When the surface reaction CH₃OH(ads) + F(ads) → CH₃O(ads) + HF(ads) on Ir(211) is calculated with rev-vdW-DF2 (remark: not checked against measurements), the reaction energy (each species adsorbed separately) is 0.08 eV.
When the reaction cyclo[CH(O)CHCHCHCH]* → (Cp)* + O* on Mo(321) is calculated with r²SCAN+rVV10//rev-vdW-DF2 (remark: not checked against measurements), the reaction energy (each species adsorbed separately) is -2.01 eV.
When the reaction Ru(EtCp)(dmpd) → C14H19Ru* + H* (by C-H scission; Ru(EtCp)(dmpd) = (2,4-dimethylpentadienyl)(ethylcyclopentadienyl)ruthenium) at a full inhibitor layer of butylphosphonic acid (bound by BuPO3H2 → PC4H10O3* + ½ H2; 5.7 per nm²), less one molecule per cell, on clean (0001) surface of ruthenium (lateral cell area: 1.57 nm²) is calculated with rev-vdW-DF2//r²SCAN+rVV10 (remark: not checked against measurements; a product has no bond to the surface, and might desorb; the reference layer relaxed to a lower form), the reaction energy (from the separated reactants to the adsorbed products) is 0.69 eV.
We ran r²SCAN+rVV10//rev-vdW-DF2 on Rh(C₂H₅)(CO)₂(a) → Rh(C₂H₄)(CO)₂(a) + H(a) on the Rh(111) facet (remark: this method puts whole depositions too far uphill; the slab's lower magnetic state isn't used) and found that its reaction energy (each species adsorbed separately) is -0.45 eV.